Compound  Space group  System  Method  Longest distance from O to its first shell of neighbours [Å]  Change in volume [%]
GaO (gallium(II) oxide)  Immm, No. 71  at 4 gigapascals  r2SCAN  2.068  -3.532